Computed values

formula; case; method; remark; thermodynamic charge-state transition energy (0/-2) measured from the valence band top of amorphous Si3N4 [eV]
boron substituting for a threefold-coordinated silicon atom bonded to three nitrogen atoms close to the interface of SiO2 on Si3N4; 6.8 Å from interface 1 on the amorphous Si3N4 side; TASK; "one site in one model; the same calculation in HSE06 missed its lab check"; 2.59